First-principles data

CsRb2YBr6 (P2_1)
functional: r2SCAN+rVV10
magnetic moment: 0.00 μ_B/atom

HfNbGaC (P3m1)
functional: r²SCAN
magnetic moment: 0.00 μ_B/atom

Rb2TaOF5 (I4)
functional: r2SCAN+rVV10
magnetic moment: 0.00 μ_B/atom

Ba4MgSb2Te2 (P-4m2)
functional: HSE06
magnetic moment: 0.00 μ_B/atom

ZrOSe (R-3m)
functional: r2SCAN+rVV10
magnetic moment: 0.00 μ_B/atom

KCa7 (Im-3m)
functional: r²SCAN
magnetic moment: 0.00 μ_B/atom

Fe2As (diiron arsenide) (P4/nmm)
functional: r²SCAN
magnetic moment: 0.00 μ_B/atom

NaNiF4 (Immm)
functional: r2SCAN+U
magnetic moment: 0.00 μ_B/atom

CeRu2Al5 (Immm)
functional: PBE
magnetic moment: 0.00 μ_B/atom

BaHgSn (P-6m2)
functional: r²SCAN
magnetic moment: 0.00 μ_B/atom

K3Bi2 (C2/c)
functional: r2SCAN+rVV10
magnetic moment: 0.00 μ_B/atom

Ba2FeF6 (I4/mmm)
functional: r²SCAN
magnetic moment: 0.00 μ_B/atom

Fe9Cr3O16 (C2/m)
functional: r2SCAN+U
magnetic moment: 0.29 μ_B/atom

Cs2LaInF6 (Fm-3m)
functional: PBE
magnetic moment: 0.00 μ_B/atom

Nb4FeGe (P4/mcc)
functional: r²SCAN
magnetic moment: 0.00 μ_B/atom

YMg2NiAl2 (Cmcm)
functional: PBE
magnetic moment: 0.00 μ_B/atom

KNp2O6 (P4/mmm)
functional: r²SCAN
magnetic moment: 0.33 μ_B/atom

CsSmTe2 (R-3m)
functional: PBE
remark: 4f moments left out
magnetic moment: 0.00 μ_B/atom

GdB2C2 (P4/mbm)
functional: r²SCAN
magnetic moment: 0.00 μ_B/atom

Tl2Cd2Hf3S9 (C2/m)
functional: r2SCAN+rVV10
magnetic moment: 0.00 μ_B/atom

BeVO2(AsO4) (Cc)
functional: r²SCAN
magnetic moment: 0.00 μ_B/atom

Cs3Er2Sb3 (Cmcm)
functional: r²SCAN
remark: 4f moments left out
magnetic moment: 0.00 μ_B/atom

ZnPtO2 (P4_2/mmc)
functional: r²SCAN
magnetic moment: 0.00 μ_B/atom

ReMn6Ge (Fm-3m)
functional: r²SCAN
magnetic moment: 0.00 μ_B/atom